Simulation summary

P diffusion along the coincidence interface of Rh(111) with Al-terminated α-Al2O3(0001), matched at 3:1 surface cells, rotated by 30°, Al2O3 strained by -2.2% and -2.2%
functional: GGA-PBEsol
remark: the same calculation in r2SCAN missed its lab check; an idealized interface; the cell's two interfaces act on each other across the thin layer
[1̄01] diffusion activation energy, migration plus any defect formation: 1.66 eV
[12̄1] diffusion activation energy, migration plus any defect formation: 1.66 eV
minimum activation energy over directions, referenced to bulk diffusion: -0.86 eV
minimum Qgb plus segregation energy, relative to lattice diffusion: -1.73 eV

germanium vacancy close to the Ge(001)/Al₂O₃ interface, 4.7 Å into the Ge from interface 1, the upper (001) face of Ge against Al2O3, at a site bonded to 4 Ge
functional: r²SCAN
remark: one site in one model; one charge is only metastable; not converged with the cell's size; the same calculation in HSE06 missed its lab check
ε(0/-1) − E_VBM, Ge: -0.09 eV
ε(0/-2) − E_VBM, Ge: -0.18 eV
ε(-1/-2) − E_VBM, Ge: -0.26 eV
ε(-2/-3) − E_VBM, Ge: 0.41 eV

MoOBr on Si-terminated Mo₃Si(110) with 8.9 O atoms per nm² preadsorbed, 1.35 nm² cell
functional: rev-vdW-DF2
remark: the surface itself rearranges; the layer has a lower arrangement that the search missed
Bader charge on the adsorbate (net): -0.73 e
adsorption-induced work function change: 0.12 eV
maximum harmonic vibrational wavenumber of the adsorbate: 644 1/cm

gaseous AlFBr2, name: dibromofluoroaluminium
functional: binary-encounter-Bethe (BEB) theory on G0W0 levels//ωB97X-D3(BJ)
remark: not checked against measurements
total ionization cross section at an incident electron energy of 100 eV: 10.9 Å²
total ionization cross section at an incident electron energy of 200 eV: 8.46 Å²
total ionization cross section at an incident electron energy of 500 eV: 4.89 Å²
total ionization cross section at an incident electron energy of 1000 eV: 2.95 Å²

one Sc atom filling a monovacancy 4.0 Å beneath the Rh(110) surface
functional: rev-vdW-DF2
remark: this method missed its lab check on pure metals
ΔE_sub (Sc from Sc(s), Rh to Rh(s)): -2.26 eV

the aqueous cleavage of the Al-N bond of Al(NH2)2(NH3)-NHAl(NH2)2(NH3) (a cluster model of AlN) by HF, 3 further explicit waters, etchant at 1 mol/L, a path on which the metal first binds the new group
functional: ωB97M-V/SMD//B3LYP-D4
remark: this method missed its lab check; the metal has fewer neighbors than in many solids, so may react far more easily than its film; the metal may hold too few waters; ωB97M-V's barriers on metals are below measured ones; forms with a further bridge, which can be much lower, were left out
gas-phase electronic term ΔE‡_gas of the Gibbs energy of activation at 25 °C: 72.9 kJ/mol
continuum solvation contribution to ΔG‡ at 25 °C: -28.1 kJ/mol
zero-point component ΔE_ZPE of the Gibbs activation energy at 25 °C: -1.6 kJ/mol
thermal enthalpy part of the Gibbs energy barrier at 25 °C: -1.7 kJ/mol
-TΔS term in the Gibbs free energy barrier at 25 °C: 4.2 kJ/mol

glassy InGaZnO₄, H atom (neighbours In at 1.80 Å (which has 4 O), In at 2.30 Å (5 O); nearest O at 2.65 and 2.77 Å) at an O vacancy holding one H (charge 0; as H on metal; the missing O was bonded to 3 In; nearest metals In at 2.0 Å, In at 2.2 Å, In at 2.3 Å, Zn at 3.1 Å and In at 3.1 Å)
functional: LAK on r²SCAN geometries
remark: not checked against measurements; a learned potential made the glass; the structure isn't a minimum in HSE06; it may ionize in a larger cell; this form is never the stable one in HSE06
¹H Fermi contact hyperfine coupling: 80.4 MHz
smallest-magnitude eigenvalue of the ¹H hyperfine matrix: 77.6 MHz
principal value of A(¹H) with the second-largest magnitude: 77.9 MHz
¹H A-tensor principal value (largest by absolute value): 85.6 MHz

a-In–Ga–Zn–O with cation ratio In:Ga:Zn = 1:1:4, 11 non-hydroxyl O atoms (those within 4 Å of the defect) at interstitial H (charge +1; as a hydroxyl; nearest metals Zn at 2.4 Å, In at 2.5 Å, Zn at 2.5 Å, In at 2.6 Å and Zn at 2.7 Å)
functional: r²SCAN
remark: not checked against measurements; a learned potential made the glass; includes a lasting rearrangement of the glass; without the cell's charged background, about 0.2 eV higher per unit of positive charge
average initial-state O 1s core-level binding energy shift relative to the same atoms in the defect-free structure: 0.04 eV

the gas-phase dissociative electron attachment e⁻ + LaEt2(NH2) → LaEt(NH2) + C2H5⁻
functional: ωB97M-V//ωB97X-D3(BJ)
remark: not checked against measurements
minimum energy thermochemically required for the reaction at 0 K: 2.90 eV

cristobalite-like GeSe₂ (I4̄2d, no. 122), I_Se defect, in the growth that favours it most, with chemical potentials relative to the elements of -1.06 eV for I and -0.42 eV for Se
functional: r²SCAN+rVV10 with HSE06 band edges
remark: not checked against measurements
formation energy in the +1 charge state with the Fermi level at the valence band maximum: 0.46 eV
formation energy in the 0 charge state with the Fermi level at the valence band maximum: 1.95 eV
formation energy in the -1 charge state with the Fermi level at the valence band maximum: 3.25 eV
formation energy in the -2 charge state with the Fermi level at the valence band maximum: 5.75 eV
formation energy in the -3 charge state with the Fermi level at the valence band maximum: 8.00 eV
defect formation energy at mid-gap: 1.65 eV

Zr_Al at the 180° domain wall parallel to (213̄0) in hexagonal wurtzite AlN, an IDB* with a kink every 2½ cells, whose step moves those kinks, charge +1, one defect per 123 Å² of wall
functional: PBEsol on r²SCAN+rVV10 geometries
remark: not checked against measurements; uncorrected for its images' field, which can attract the wall
activation energy of the single wall step that crosses the defect, taken in the easier direction: 0.932 eV
activation energy for the domain wall to step through the defect (harder direction): 0.940 eV
overall energy barrier for the domain wall to pass the defect, easier direction: 1.485 eV
overall activation energy for the domain wall to cross the defect, harder direction: 1.486 eV

amorphous In-Zn-O with In:Zn = 5:1, O atom (bonded to 4 In; 2.45 Å from the defect) at an O vacancy (charge +2; the missing O was bonded to 3 In and 1 Zn; nearest metals Zn at 2.1 Å, In at 2.4 Å, In at 2.5 Å, In at 2.6 Å and In at 3.1 Å)
functional: HSE06 on r²SCAN geometries
remark: such values missed their lab check; a learned potential made the glass
oxygen-17 quadrupolar coupling C_Q: -1.01 MHz